DFT results

3C-SiC (F-43m), Pd migration by the interstitial mechanism, path: the lowest for long-range travel, charge 0; DFT (PBEsol) (remark: a rival form or path lies close; not checked against measurements); ΔP$_{min}$, lowest principal value of the transition-state elastic dipole tensor less the orientational average of the ground-state one (P > 0 for expansion) -7.4 eV; ΔP$_{2}$ (ΔP$_{1}$ ≤ ΔP$_{2}$ ≤ ΔP$_{3}$), principal values of the saddle-point elastic dipole minus the orientation-averaged ground-state dipole, positive = expansive -2.6 eV; highest principal value of the activation elastic dipole tensor (saddle point minus orientation-averaged ground state, positive for expansion) 19.4 eV
α-aluminum oxide, Hf–vacancy pair moving on the Al sublattice, path: the lowest for long-range travel within one plane, charge -2; DFT (r2SCAN) (remark: not checked against measurements); ΔP$_{min}$, lowest principal value of the transition-state elastic dipole tensor less the orientational average of the ground-state one (P > 0 for expansion) 0.0 eV; ΔP$_{2}$ (ΔP$_{1}$ ≤ ΔP$_{2}$ ≤ ΔP$_{3}$), principal values of the saddle-point elastic dipole minus the orientation-averaged ground-state dipole, positive = expansive 3.3 eV; highest principal value of the activation elastic dipole tensor (saddle point minus orientation-averaged ground state, positive for expansion) 19.5 eV